Computed values

According to DFT-r2SCAN, monoclinic TaNi₃ (P2₁/m) (crystal structure from r²SCAN, cell edges a, b, c in order of increasing length) has a mean Fermi velocity of 3.21 ×10⁵ m/s.